Calculated properties

We ran r2SCAN+rVV10 on RbSbSiS4 in P2_1/m and found that its volume is 26.5 Å³/atom.
We ran r2SCAN+rVV10 on Ca3SnBi4 in Pmn2_1 and found that its volume is 30.3 Å³/atom.